DFT results

| Crystal | Symmetry | System | Functional | Remark | Result |
|---|---|---|---|---|---|
| Rh | Fm-3m | F on Rh's site | PBEsol + defect scattering theory | - | residual resistivity per atomic percent in the dilute limit 3.79 μΩ cm per at.% |
| amorphous Si3N4 with 4.3 NH2 and 4.3 NH per nm² | - | reaction N-H* + BCl3 → N-BCl2* + HCl, 1.16 nm² cell | r2SCAN+rVV10 | its edge-sharing tetrahedra may be unusually reactive; one patch of a glass that a learned potential made; the slab has a lower form | bond distance of the new B-N bond in the final state 1.38 Å |
| 4H-SiC | - | Si-on-C antisite defect complexed with O at an interstitial site ($\mathrm{Si_{C}}$–$\mathrm{O_{i}}$), 4H, q = -2, Cs symmetry | HSE06 at r2SCAN's lattice | - | mean O–Si distance (defect O to 2 Si neighbours) 1.743 Å |
| third intermediate in the aqueous cleavage of the Si-Si bond of Si(SiH3)F2-SiH3 (a cluster model of silicon) by water (helped by ethylenediamine) | - | 3 further explicit waters, etchant at 1 mol/L, associative path; at this point: with the bond broken and a new group on the center | B3LYP-D4/C-PCM | - | Si–Si distance to the leaving group 4.599 Å; Si–O bond distance (new bond) 1.576 Å; bond angle between the newly attached and departing groups 88 deg |
| bare Cu(111) | - | reaction Hf(OtBu)4 → C16H35HfO4* + H* (by C-H scission; Hf(OtBu)4 = tetrakis(tert-butoxo)hafnium), 1.48 nm² cell | RPBE//r2SCAN+rVV10 | not checked against measurements | reaction energy to the adsorbed products relative to the separated reactants (annealed surface) 3.75 eV |
| rutile TiO$_{2}$ supercell (16 formula units) containing 1 oxygen vacancy and 2 Al substituting for Ti | - | (101) epilayer, -1% biaxial strain, most stable atomic arrangement identified, sp. gr. P1, crystallographic axes of ideal rutile | LDA | not checked against measurements; the rutile cell can't hold a distortion that may lower it; for one orientation of the dopants; the cell is polar, so this may be a frozen ferroelectric's response; undoped rutile TiO2 comes out much too soft; includes local shifts around the defects | ionic polarization P$_{ion}$ (nominal charges) 7.8 μC/cm2 |
| adsorbed atomic nitrogen on the pristine β-Mo$_{2}$N(001) surface | - | 0.69 adsorbates per nm² | RPBE | the surface is metastable, as it has a lower form | minimum N-Mo distance between adsorbate N and surface Mo 2.13 Å |
| amorphous form of InGaZnO$_{4}$ | - | O atom (bonded to 1 In, 1 Ga and 1 Zn; 3.22 Å from the defect) at an O vacancy (charge +2; the missing O was bonded to 1 In, 1 Ga and 1 Zn; nearest metals In at 2.2 Å, Ga at 2.4 Å, Zn at 2.7 Å, Zn at 2.8 Å and In at 3.2 Å) | r2SCAN | not checked against measurements; a learned potential made the glass; without the cell's charged background, about 0.2 eV higher per unit of positive charge; with the core hole its sign may differ | O 1s binding energy shift in the initial-state approximation, relative to the O mean in the pristine film -0.19 eV; initial-state contribution to the O 1s binding energy shift, referenced to the same atom with no defect present 0.05 eV |
| the gas-phase ion-pair formation e⁻ + GeCl2(CO) → GeCl(CO)⁺ + Cl⁻ + e⁻ | - | - | r2SCAN-D4//ωB97X-D3(BJ) | not checked against measurements | thermodynamic threshold (T = 0 K) 7.56 eV |
| excess Ir atom in non-crystalline Al$_{2}$O$_{3}$ | - | q = +3, E$_{F}$ = E$_{g}$/2 above the VBM, average of the lowest-energy sites of all cells | r2SCAN+rVV10 on r2SCAN geometries | not checked against measurements; a learned potential made the glass; the glass settled further in some cells | solution energy relative to bulk Ir 5.96 eV; incorporation energy relative to an isolated Ir atom -1.61 eV |
| HfN | Fm-3m | Ni on N's site, rich limits set by the pure elements or spontaneous vacancies, ignoring other compounds | PBEsol on r2SCAN geometries | not checked against measurements | dissolution energy of Ni from bulk Ni (Hf-rich) 1.58 eV; dissolution energy of Ni from bulk Ni (N-rich) 3.48 eV |
| WC | P$\bar{6}$m2 | self-supporting film (orientation (10$\bar{1}$0), thickness 1.26 nm), thickness: 10 atomic layers, surfaces: nonequivalent, top termination: C | r2SCAN | magnetic here, unlike the bulk, perhaps spuriously | relaxed interlayer distance between layers 1 and 2 from the top 0.621 Å; relaxed interlayer distance between layers 2 and 3 from the top 1.709 Å; relaxed interlayer distance between layers 3 and 4 from the top 0.834 Å |
| Y-doped layered hexagonal Al$_{0.75}$Sc$_{0.25}$N (16.7% of cation sites, layers held flat) | - | -2% biaxial strain relative to the wurtzite phase's (0001) plane, one Al$_{28}$Sc$_{12}$Y$_{8}$N$_{48}$ SQS cell | r2SCAN+rVV10 | - | Al effective coordination number 3.3; average bond length l$_{av}$ of Al 1.840 Å; Y effective coordination number 4.3; average bond length l$_{av}$ of Y 2.186 Å; Sc effective coordination number 4.1; average bond length l$_{av}$ of Sc 2.047 Å |
| cyclo[CH2CH2CH2CH2CH2CH2] adsorbed on Mo(110) | - | - | rev-vdW-DF2 | this method missed its lab check | adsorbate binding energy (negative = attractive) -0.63 eV; E$_{form}$ using CH$_{4}$ gas and H$_{2}$ gas as references 3.18 eV |
| gas-phase dissociative attachment (e + InF$_{2}$(NH$_{2}$) → NH$_{2}$⁻ + InF$_{2}$) | - | - | r2SCAN-D4//ωB97X-D3(BJ) | not checked against measurements | thermodynamic threshold (T = 0 K) 2.11 eV |
| the gas-phase ion-pair formation e⁻ + CNMe → CH2NC⁺ + H⁻ + e⁻ | - | parent molecule: methyl isocyanide | B2GP-PLYP-D3(BJ)//ωB97X-D3(BJ) | not checked against measurements | thermodynamic threshold (T = 0 K) 12.87 eV |
| baddeleyite-type HfO$_{2}$ | - | Ta at an interstitial site ($\mathrm{Ta_{i}}$), total magnetic moment 0 μB for q = +5 and 1 μB for q = +4 | HSE06 | the same atoms are lower as another defect; an unsure charge correction; such values missed their lab check | ΔE$_{rel}$ at q = +5, initial geometry q = +4 0.93 eV; electron–phonon coupling strength (Huang–Rhys factor) in charge state +5, from the geometry of charge state +4 22; energy of the effective phonon mode at charge +5, 1D configuration coordinate for the +5/+4 transition 35 meV; ΔE$_{rel}$ at q = +4, initial geometry q = +5 0.95 eV; electron–phonon coupling strength (Huang–Rhys factor) in charge state +4, from the geometry of charge state +5 22; energy of the effective phonon mode at charge +4, 1D configuration coordinate for the +5/+4 transition 35 meV |
| B1 MgO | - | Zn-on-Mg substitution (ZnMg), neutral charge state, defect density 1×10²⁰ cm⁻³ | r2SCAN + T-matrix and Boltzmann transport | this method missed its lab check | lattice thermal conductivity at 300 K with defect scattering from the mass difference only 45.8 W m⁻¹ K⁻¹; κ$_{L}$ (300 K, defect IFC perturbation only) 52.5 W m⁻¹ K⁻¹ |
| isolated neutral Pt–Hg diatomic system | - | lowest electronic state found, head-on collision, vs. center-of-mass energy | scalar-relativistic PBE0 | not checked against measurements | distance of closest approach at 300 eV 1.041 Å; distance of closest approach at 1000 eV 0.792 Å; distance of closest approach at 3000 eV 0.596 Å |
| PH$_{2}$/Mo$_{3}$Si(110) (Si-terminated) | - | - | r2SCAN+rVV10//rev-vdW-DF2 | the same calculation in rev-vdW-DF2 missed its lab check | E$_{form}$ using PH$_{3}$ gas and H$_{2}$ gas as references -1.08 eV |
| reaction B2* → 2 B* on Al-terminated γ-TiAl(110) | - | - | rev-vdW-DF2 | this method missed its lab check; the saddle has no imaginary mode on a rigid slab; the barrier may be too low, as DFT didn't follow the whole path | E$_{a}$ from the adsorbed reactant 1.54 eV |
| TaC | Fm$\bar{3}$m | vacancy-mediated W diffusion, replacing tantalum, paired with a vacancy on the Ta sublattice, rich limits from elemental solids or vacancy formation energy falling to zero, secondary compounds ignored | r2SCAN | this method missed its lab check; diffusion in real samples may be far faster | diffusion activation energy at the equilibrium vacancy concentration under Ta-rich conditions 7.45 eV; diffusion activation energy at the equilibrium vacancy concentration under C-rich conditions 6.82 eV |
| Al-doped (11$\bar{2}$2)[1$\bar{1}$00] symmetric tilt grain boundary in hcp Ru | - | sitting substitutionally on Ru positions, solute excess counted as 4.23 solute atoms per nm² | r2SCAN + Landauer transport | this method missed its lab check on pure metals' clean boundaries; may not be converged | ΔRA relative to the clean boundary 0.235 fΩ m²; specific resistance 0.627 fΩ m²; mean reflection coefficient for electrons 51.3 %; area-normalized Landauer conductance 0.8182 ×10¹⁵ S/m² |
| wurtzite GaN | P63mc | Mn on Ga's site, charge 0, spin 2, about C3v symmetry, nucleus: Mn with 4 N at 1.91 to 2.01 Å, part of the defect and with the most spin | r2SCAN on HSE06 geometries | not checked against measurements | nuclear quadrupole coupling constant of ⁵⁵Mn 101 MHz |